Simulation summary

compound; space group; theory; result
Nb2WGe2; P4/mbm; MACE-MPA-0 (machine-learned potential); "C44 119.6 GPa; highest Γ-point phonon frequency of the simulation cell 270.7 cm-1; VRH Poisson's ratio 0.305; speed of sound (longitudinal, polycrystalline) 5.523 km s⁻¹; speed of sound (shear waves, polycrystal) 2.924 km s⁻¹; Debye temperature (elastic) 386.4 K"
Ti4Pt5Zn; P4/mmm; SevenNet-l3i5 (machine-learned potential); "C44 55.45 GPa; VRH Poisson's ratio 0.388; speed of sound (longitudinal, polycrystalline) 4.018 km s⁻¹; speed of sound (shear waves, polycrystal) 1.721 km s⁻¹; Debye temperature (elastic) 232.0 K"
InBP2; P3m1; PET-OMat-S (machine-learned potential); "C44 50.85 GPa; VRH Poisson's ratio 0.270; empirically predicted hardness H_V 6.880 GPa; speed of sound (longitudinal, polycrystalline) 5.795 km s⁻¹; speed of sound (shear waves, polycrystal) 3.255 km s⁻¹; Debye temperature (elastic) 410.7 K"
Sc5Se4S; I4/m; PET-MAD-S 1.6 (machine-learned potential); "C44 30.44 GPa; VRH Poisson's ratio 0.277; speed of sound (longitudinal, polycrystalline) 5.587 km s⁻¹; speed of sound (shear waves, polycrystal) 3.101 km s⁻¹; Debye temperature (elastic) 380.5 K"
CaPd3Al2; P6/mmm; SevenNet-0 (machine-learned potential); "C44 38.93 GPa; VRH Poisson's ratio 0.339; speed of sound (longitudinal, polycrystalline) 4.947 km s⁻¹; speed of sound (shear waves, polycrystal) 2.442 km s⁻¹; Debye temperature (elastic) 310.9 K"
W2MoGe2Si4; I4mm; SevenNet-l3i5 (machine-learned potential); "C44 104.5 GPa; VRH Poisson's ratio 0.314; speed of sound (longitudinal, polycrystalline) 5.991 km s⁻¹; speed of sound (shear waves, polycrystal) 3.122 km s⁻¹; Debye temperature (elastic) 428.9 K"
Ti2Mo2Ru; I4/mmm; PET-MAD-S 1.6 (machine-learned potential); "C44 68.21 GPa; VRH Poisson's ratio 0.285; speed of sound (longitudinal, polycrystalline) 5.729 km s⁻¹; speed of sound (shear waves, polycrystal) 3.142 km s⁻¹; Debye temperature (elastic) 418.9 K"
Mg3AgCu2; P4/mmm; MACE-MPA-0 (machine-learned potential); "C44 49.78 GPa; VRH Poisson's ratio 0.300; speed of sound (longitudinal, polycrystalline) 4.441 km s⁻¹; speed of sound (shear waves, polycrystal) 2.373 km s⁻¹; Debye temperature (elastic) 309.5 K"